Within DFT (r2SCAN), undissociated screw dislocation with interstitial He at its core, in silicon (Si) in Fd-3m (Burgers vector 1/2⟨110⟩, line along ⟨110⟩, core structure: glide set, reconstructed with a double period, one defect per 15.4 Å of line) is found to have a d_NN(He) at the dislocation core, q = 0 of 2.68 angstrom, a net atomic charge of He at the dislocation core from Löwdin population analysis, charge state 0 of 0.04 e, a core-centre distance of the minimum-energy site, charge 0 of 2.0 angstrom and an excess Voronoi cell volume in the defect-free core at its preferred segregation site (charge state 0) of 2.8 %. Within DFT (r2SCAN), interstitial He at the 30° Shockley partial in C in Fd-3m (Burgers vector 1/6⟨112⟩, line along ⟨110⟩, glide plane (111), core structure: glide set, with its core atoms paired along the line, one defect per 10.1 Å of line) is found to have a nearest-neighbor distance of He in bulk, q = 0 of 1.60 angstrom, a Löwdin partial charge of He in the bulk for the 0 charge state of 0.12 e and a relaxation volume in the bulk, charge state 0 of 4.3 Å³.